DFT results

Compound  Case  Method  Remark  Result
the aqueous oxidation of the Si-Ge bond of Si(GeH3)2F-GeH3 (a cluster model of SiGe) by HO2⁻  3 further explicit waters, etchant at 1 mol/L, multistep oxidation  r2SCAN-D4/SMD//B3LYP-D4  this method missed its lab check; no saddle was found, so a constrained structure stands in for it  activation free energy from the separated reactants to the first transition state (Si–O bond formation) at 25 °C 27.1 kJ mol⁻¹
Si–H bond cleavage in SiH2F-H by H2O in aqueous solution  microsolvated by 3 additional waters, in pure water, associative channel  DLPNO-CCSD(T)/CBS//B3LYP-D4 plus ωB97M-V/SMD solvation  this method missed its lab check; no saddle was found, so a constrained structure stands in for it; in ωB97M-V/SMD it lies below a neighboring minimum, so is no barrier from that side  activation free energy from the separated reactants to the first transition state (Si–O bond formation) at 25 °C 20.1 kJ mol⁻¹
aqueous cleavage of the Si-N bond of SiF3-NHSiH3 (a cluster model of silicon nitride) by NH2OH (by its O)  microsolvated by 3 extra waters, 1 mol/L etchant, associative route  ωB97M-V/SMD//B3LYP-D4  this method missed its lab check; no saddle was found, so a constrained structure stands in for it  activation free energy from the separated reactants to the first transition state (Si–O bond formation) at 25 °C 25.5 kJ mol⁻¹
aqueous cleavage of the In-O bond of In(OH)2(H2O)-OSn(OH)3 (a cluster model of an oxide of In, Ga, Zn or Sn, such as IGZO or ITO) by H3PO4  3 extra explicit H2O, [etchant] = 1 M, incoming ligand coordinates to the metal first  PBE0-D3(BJ)/SMD//B3LYP-D4  this method missed its lab check; in ωB97M-V/SMD it lies below a neighboring minimum, so is no barrier from that side; includes the metal's uptake of water; the metal may hold too few waters; forms with a further bridge, which can be much lower, were left out  activation free energy from the separated reactants to the first transition state (In–O bond formation) at 25 °C -78.9 kJ mol⁻¹
breaking of the Si–O bond by an aqueous F⁻ ion in a Si(OSiH3)2(NH2)-OSiH3 cluster representing silicon oxynitride  microsolvated by 3 extra waters, 1 mol/L etchant, associative route  LC-ωPBE-D3(BJ)/SMD//B3LYP-D4  this method missed its lab check; in ωB97M-V/SMD it lies below a neighboring minimum, so is no barrier from that side  activation free energy from the separated reactants to the first transition state (Si–F bond formation) at 25 °C 45.5 kJ mol⁻¹
aqueous cleavage of the Si-O bond of Si(CH(CH3)2)(OH)2-OSiH3 (a cluster model of a low-k film or a silane's monolayer) by acid hydrolysis with H3O⁺  microsolvated by 3 extra waters, 1 mol/L etchant, associative route  r2SCAN-D4/SMD//B3LYP-D4  this method missed its lab check; in ωB97M-V/SMD it lies below a neighboring minimum, so is no barrier from that side; probably too high, as the hydronium must stay beside the bond  first transition-state Gibbs energy referenced to infinitely separated reactants (silicon–oxygen bond formation and 2 hydrogen transfers, 25 °C) 90.3 kJ mol⁻¹; Gibbs energy of the Si–O cleavage/H-transfer transition state TS2 at 25 °C relative to the reactants at infinite separation 87.0 kJ mol⁻¹
wet-etch step in which HF in water breaks the Si-Sn bond of the SiGeSn cluster model SiH2(OH)-SnH3  microsolvated by 3 extra waters, 1 mol/L etchant, associative route  ωB97M-V/C-PCM//B3LYP-D4  this method missed its lab check; in ωB97M-V/SMD it lies below a neighboring minimum, so is no barrier from that side  first transition-state Gibbs energy referenced to infinitely separated reactants (silicon–fluorine bond formation and 2 hydrogen transfers, 25 °C) 62.2 kJ mol⁻¹; ΔG(separated reactants → TS2) at 25 °C with 2 H transfers in TS2 60.6 kJ mol⁻¹
the aqueous cleavage of the B-O bond of BF2-OSi(OH)3 (a cluster model of borosilicate glass) by water  3 further explicit waters, in pure water, associative path  r2SCAN-D4/SMD//B3LYP-D4  this method missed its lab check; no saddle was found, so a constrained structure stands in for it; in ωB97M-V/SMD it lies below a neighboring minimum, so is no barrier from that side  activation free energy from the separated reactants to the first transition state (B–O bond formation) at 25 °C 1.8 kJ mol⁻¹
reaction of OH⁻(aq) with the low-k SiOCH model cluster SiF3-CH3 that cleaves the Si–C bond  microsolvated by 4 extra waters, 1 mol/L etchant, associative route  r2SCAN-D4/SMD//B3LYP-D4  this method missed its lab check; in ωB97M-V/SMD it lies below a neighboring minimum, so is no barrier from that side  G_rel of the Si–O bond-forming, H-transfer transition state TS1 (25 °C, zero at separated reactants) 30.9 kJ mol⁻¹
aqueous Zr–N bond cleavage by H2O2 (O–O bond intact) in the Zr(OH)3-NHZr(OH)3 cluster model of an oxidized zirconium nitride surface  3 extra explicit H2O, [etchant] = 1 M, incoming ligand coordinates to the metal first  ωB97M-V/C-PCM//B3LYP-D4  this method missed its lab check; no saddle was found, so a constrained structure stands in for it; includes the metal's uptake of water; the metal may hold too few waters; forms with a further bridge, which can be much lower, were left out  activation free energy from the separated reactants to the first transition state (Zr–O bond formation) at 25 °C -141.9 kJ mol⁻¹; G(TS4) − G(separated reactants) for Zr-N cleavage at 25 °C -143.6 kJ mol⁻¹
the aqueous cleavage of the Si-O bond of Si(OSiH3)2(CH3)-OSiH3 (a cluster model of a low-k organosilicate) by H3PO4  3 further explicit waters, etchant at 1 mol/L, associative path  r2SCAN-D4/SMD//B3LYP-D4  this method missed its lab check; in ωB97M-V/SMD it lies below a neighboring minimum, so is no barrier from that side  activation free energy from the separated reactants to the first transition state (Si–O bond formation) at 25 °C 77.4 kJ mol⁻¹
wet-etch step in which aqueous OH⁻ breaks the Ga-As bond of the GaAs cluster model Ga(OH)2(H2O)-AsH2  6 additional explicit water molecules, 1 M etchant, hydrolysis  r2SCAN-D4/SMD//B3LYP-D4  this method missed its lab check; no saddle was found, so a constrained structure stands in for it; includes the metal's uptake of water; the metal may hold too few waters  Gibbs energy of the first transition state relative to the separated reactants (Ga-As breaks, 25 °C) 13.2 kJ/mol